AlN in P63mc, interstitial Be at the threading edge (a-type) dislocation, Burgers vector 1/3⟨11-20⟩, line along [0001], glide plane (1-100), core structure: 4 ring, one defect per 10.0 Å of line
functional: HSE06 on r²SCAN geometries
remark: not checked against measurements
most stable charge state (at the core, Fermi level at mid-gap): 0.00 e
most stable charge state (in the bulk, Fermi level at mid-gap): 2 e
transition level above the bulk valence band (+2/+1, at the core): 1.92 eV
transition level above the bulk valence band (+1/0, at the core): 2.07 eV
transition level above the bulk valence band (0/-1, at the core): 3.23 eV
transition level above the bulk valence band (+2/+1, in the bulk): 3.64 eV

extra Y atom in hydrogenated amorphous silicon carbide (SiC:H) with 42% H, Fermi level at the middle of the band gap
functional: DD-PBE0 on r²SCAN geometries
remark: not checked against measurements; the glass is a bond-switching model
most stable charge state: 1 e